r2SCAN predicts that Mg8RuPd2 (No. 71) has a per-atom electron population of the occupied Ru(4d) states of 8.2, a ruthenium 4d band centre (filled states only, Fermi level at zero) of -1.48 eV, a per-atom electron population of the occupied Pd(4d) states of 9.7 and a palladium 4d band centre (filled states only, Fermi level at zero) of -3.29 eV.
r²SCAN+rVV10 gives Rb6AuH3Cl2 (No. 12) a per-atom electron population of the occupied Rb(4p) states of 6.0, an occupied Rb 4p band center relative to the valence band maximum of -10.27 eV, a per-atom electron population of the occupied Au(5d) states of 10, an occupied Au 5d band center relative to the valence band maximum of -1.65 eV, a per-atom electron population of the occupied H(1s) states of 1.6 and an occupied H 1s band center relative to the valence band maximum of -0.20 eV.
r2SCAN predicts that TaVGaC (No. 186) has a per-atom electron population of the occupied Ga(4p) states of 2.2, a gallium 4p band centre (filled states only, Fermi level at zero) of -3.46 eV, a per-atom electron population of the occupied C(2p) states of 3.3 and a carbon 2p band centre (filled states only, Fermi level at zero) of -4.94 eV.
r2SCAN predicts that Ta5Ru (C2/m) has a per-atom electron population of the occupied Ta(5d) states of 4.0, a tantalum 5d band centre (filled states only, Fermi level at zero) of -2.05 eV, a per-atom electron population of the occupied Ru(4d) states of 7.3 and a ruthenium 4d band centre (filled states only, Fermi level at zero) of -2.91 eV.
r²SCAN+rVV10 predicts that BaGa2I6 (No. 146) has a per-atom electron population of the occupied Ba(5p) states of 6.0, an occupied Ba 5p band center relative to the valence band maximum of -12.72 eV, a per-atom electron population of the occupied Ga(4s) states of 1.1, an occupied Ga 4s band center relative to the valence band maximum of -6.21 eV, a per-atom electron population of the occupied Ga(4p) states of 1.8 and a per-atom electron population of the occupied I(5p) states of 5.3.
r²SCAN+rVV10 gives Cd2As2PI (No. 15) a per-atom electron population of the occupied Cd(4d) states of 10, an occupied Cd 4d band center relative to the valence band maximum of -8.58 eV, a per-atom electron population of the occupied As(4s) states of 1.7, an occupied As 4s band center relative to the valence band maximum of -10.63 eV, a per-atom electron population of the occupied As(4p) states of 3.7 and a per-atom electron population of the occupied P(3p) states of 3.8.
r2SCAN predicts that Cr4MnAl (No. 123) has a per-atom electron population of the occupied Cr(3d) states of 5.1, a chromium 3d band centre (filled states only, Fermi level at zero) of -2.67 eV, a per-atom electron population of the occupied Mn(3d) states of 5.5, a manganese 3d band centre (filled states only, Fermi level at zero) of -3.59 eV, a per-atom electron population of the occupied Al(3p) states of 2.4 and an aluminum 3p band centre (filled states only, Fermi level at zero) of -3.73 eV.
r2SCAN predicts that BaAl2O(BO3)2 (No. 155) has a per-atom electron population of the occupied O(2p) states of 5.1 and an occupied O 2p band center relative to the valence band maximum of -2.55 eV.
r2SCAN predicts that Y6C2ON2 (No. 12) has a per-atom electron population of the occupied N(2p) states of 4.2 and a nitrogen 2p band centre (filled states only, Fermi level at zero) of -3.02 eV.
r2SCAN predicts that Rb2KSnF6 (No. 166) has a per-atom electron population of the occupied Sn(5p) states of 0.7, an occupied Sn 5p band center relative to the valence band maximum of -5.60 eV, a per-atom electron population of the occupied F(2p) states of 5.7 and an occupied F 2p band center relative to the valence band maximum of -4.52 eV.
r2SCAN predicts that SrAu3Al2 (No. 62) has a per-atom electron population of the occupied Au(5d) states of 9.7, a gold 5d band centre (filled states only, Fermi level at zero) of -5.21 eV, a per-atom electron population of the occupied Al(3p) states of 2.6 and an aluminum 3p band centre (filled states only, Fermi level at zero) of -3.69 eV.
r2SCAN gives ZrNi2Cu (Pmmn) a per-atom electron population of the occupied Zr(4d) states of 3.3, a zirconium 4d band centre (filled states only, Fermi level at zero) of -2.75 eV, a per-atom electron population of the occupied Ni(3d) states of 8.9, a nickel 3d band centre (filled states only, Fermi level at zero) of -1.92 eV, a per-atom electron population of the occupied Cu(3d) states of 9.7 and a copper 3d band centre (filled states only, Fermi level at zero) of -3.40 eV.
r2SCAN predicts that VRuIrZn (No. 216) has a per-atom electron population of the occupied Zn(3d) states of 9.9 and a zinc 3d band centre (filled states only, Fermi level at zero) of -7.58 eV.
r²SCAN+U gives clinoferrosilite (FeSiO3) a per-atom electron population of the occupied Fe(3d) states of 6.2, an occupied Fe 3d band center relative to the valence band maximum of -3.51 eV, a per-atom electron population of the occupied Si(3p) states of 0.9, an occupied Si 3p band center relative to the valence band maximum of -6.72 eV, a per-atom electron population of the occupied O(2p) states of 5.2 and an occupied O 2p band center relative to the valence band maximum of -5.01 eV.
r2SCAN predicts that Ti5ZnIn4 (No. 123) has a per-atom electron population of the occupied Ti(3d) states of 3.0, a titanium 3d band centre (filled states only, Fermi level at zero) of -1.39 eV, a per-atom electron population of the occupied Zn(3d) states of 9.9, a zinc 3d band centre (filled states only, Fermi level at zero) of -7.35 eV, a per-atom electron population of the occupied In(5s) states of 1.1 and an indium 5s band centre (filled states only, Fermi level at zero) of -6.36 eV.
r²SCAN+rVV10 predicts that C11H18INO (No. 2) has a per-atom electron population of the occupied N(2p) states of 2.9, an occupied N 2p band center relative to the valence band maximum of -7.38 eV, a per-atom electron population of the occupied I(5p) states of 5.7 and an occupied I 5p band center relative to the valence band maximum of -0.53 eV.